First-principles data

| formula | space group | case | method | result |
|---|---|---|---|---|
| HfNb$_{3}$In$_{2}$ | P1, triclinic | (001) in-plane biaxial strain of -1% | HSE06 hybrid DFT | average DOS within approximately ±0.4 eV of the Fermi level 0.531 states/eV per atom; strain energy 2.858 meV/atom; mean in-plane normal stress in the tension-positive convention -2.289 GPa |
| mu-Nb6Co7 | R-3m | -1% uniaxial strain along [0001] | DFT (PBEsol) | average DOS within approximately ±0.4 eV of the Fermi level 1.237 states/eV per atom; degree of spin polarisation around E$_{F}$ -3.30 %; maximum local spin moment 0.754 Bohr magnetons; strain energy 1.402 meV/atom; uniaxial tensile stress (negative in compression) -3.320 GPa |
| RePd$_{12}$ | Im$\bar{3}$, cubic | - | HSE06 hybrid DFT | average DOS within approximately ±0.4 eV of the Fermi level 0.677 states/eV per atom; Hill shear modulus 55.97 GPa; Young's modulus (Voigt–Reuss–Hill average) 150.9 GPa; elastic modulus C$_{11}$ 245.7 GPa; elastic modulus C$_{12}$ 126.0 GPa; elastic modulus C$_{44}$ 53.51 GPa |
| Li$_{2}$RuO$_{3}$ | Immm, orthorhombic | - | DFT (PBEsol) | average DOS within approximately ±0.4 eV of the Fermi level 0.463 states/eV per atom; degree of spin polarisation around E$_{F}$ -7.36 %; maximum local spin moment 0.482 Bohr magnetons |